Calculated properties

A (001)-oriented surface of Ni$_7$Pt$_5$ (space group C2/m, No. 12) (film 11.0 angstroms in thickness) was studied in HSE06, where its calculated energy gap equals 0.00 eV.

A (001)-oriented surface of calcium metavanadate (space group C2/c, No. 15) (film 8.3 angstroms in thickness) was studied in MS-PBEl, where its calculated energy gap equals 3.00 eV.

An isolated sheet of HfSbTe$_4$ (space group C2/m, No. 12) (thickness of 2 layers) was studied in optB86b-vdW, where its calculated energy gap equals 0.00 eV.

The (010) surface of CaAgGe2 (space group Pnma) (10.8 Å film) was studied in r2SCAN+SOC, where its workfunction equals 3.75 eV.

A neutral Cr vacancy in Zn2Cr3GaSe8 (space group R-3m) (28-atom cell, from the pure elements) was studied in r²SCAN (remark: not the ground state), where its formation energy equals 4.55 eV.

Within MS-PBEl, Fe substituting for V (site 2 of 2) in NbV4B6 (space group Cmmm) (1 in 16) is found to have a density of states N(E) averaged over approximately E$_F$ ± 0.4 eV of 0.352 states/eV per atom, a DOS spin polarization near E$_F$ of 0.15 %, a total spin moment per cell of 2.291 μ_B and a maximum local spin moment of 1.892 μ_B.

Within AM05, In substituting for Tl (InTl) (site 2 of 2) in AuSbTl (space group Pna2$_1$, No. 33) (sublattice concentration 1/8) is found to have a density of states N(E) averaged over approximately E$_F$ ± 0.4 eV of 0.308 states/eV per atom.

Within r2SCAN+SOC, a neutral Rh vacancy (VRh) in B$_2$In$_3$Rh$_6$Sn$_2$ (space group P$\bar{6}$2m, No. 189) (vs. pure elements, 26 atoms/cell) (remark: doubtful: it includes the strain energy of another functional's geometry) is found to have a formation energy of 1.93 eV.

Ba$_8$GeP$_8$Sn$_3$ (space group P1, No. 1) was studied in PET-MAD-S 1.6 (machine-learned potential), where its K$_0$ equals 37 GPa.

The (001) surface of TiPt (space group Pnma) (10.9 Å film) was studied in TM, where its workfunction equals 4.06 eV.

Within LDA, a (10$\bar{1}$0)-oriented surface of strontium telluride (space group P6$_3$/mmc, No. 194) (film 4.0 angstroms in thickness) (remark: doubtful: it includes the strain energy of another functional's geometry) is found to have a surface energy of 0.46 J m-2.

A (010)-oriented surface of CoCu$_4$Pt$_2$ (space group Immm, No. 71) (film 7.2 angstroms in thickness) was studied in PET-OMat-S (machine-learned potential), where its surface energy equals 1.72 J m-2.

Within r²SCAN, vanadium substituting for W in tungsten dinitride (space group Fd$\bar{3}$m, No. 227) (25% V-doped) (remark: doubtful) is found to have a total spin moment per cell of 0.245 μ_B and a maximum local spin moment of 0.035 μ_B.

Within r²SCAN, P substituting for S (PS) in Cs$_2$PdS$_2$ (space group Immm, No. 71) (sublattice concentration 1/14) is found to have a total spin moment per cell of 1 μ_B and a maximum local spin moment of 0.328 μ_B.

A (001)-oriented surface of Co$_4$Ni$_5$ (space group I4/mmm, No. 139) (film 3.5 angstroms in thickness) was studied in HSE06, where its calculated energy gap equals 0.00 eV.

Within HSE06, AlCrFeHf (space group F$\bar{4}$3m, No. 216) (remark: doubtful) is found to have a maximum local spin moment of 3.599 μ_B.

Mn4PSbAs2 (space group Cm) was studied in PBEsol, where its ρ equals 7.792 g/cm³, its mean distance to the closest neighbouring atom equals 2.335 angstrom, its unit-cell parameter a equals 10.91 angstrom, its cell length b equals 6.743 angstrom, its c lattice constant equals 8.146 angstrom and its lattice parameter β (conventional cell) equals 132.0 °.

Hf$_2$Mo$_3$N$_6$Zr (space group P$\bar{6}$2m, No. 189) was studied in r²SCAN, where its density of states N(E) averaged over approximately E$_F$ ± 0.4 eV equals 0.259 states/eV per atom.

Within PBEsol, Nb4N5 (space group I4/m) is found to have a heat of formation of -1.27 eV/atom.

B$_4$C$_4$LiNa$_3$ (space group P$\bar{6}$m2, No. 187) was studied in HSE06, where its K$_0$ equals 148 GPa.

The (100) surface of InGaAs2 (space group P-4m2) (6.2 Å film) was studied in r2SCAN+D3(BJ)-ATM, where its surface energy equals 0.77 J m-2.

Within r²SCAN, a (101)-oriented surface of Mn$_4$Nb$_5$W (space group P4/mmm, No. 123) (film 6.0 angstroms in thickness) (remark: doubtful: the cells may be in different spin or electronic states, so their differences needn't come from the stated change) is found to have a density of states N(E) averaged over approximately E$_F$ ± 0.2 eV of 0.894 states/eV per atom.

Within r²SCAN, Ni$_2$Ta$_3$ (space group I4/mmm, No. 139) is found to have a unit-cell parameter a of 3.154 angstrom and a c lattice constant of 15.13 angstrom.

Ge substituting for In (site 1 of 2) in Pd3InAs (space group P1) (1 in 6) was studied in HSEsol, where its density of states N(E) averaged over approximately E$_F$ ± 0.4 eV equals 0.296 states/eV per atom.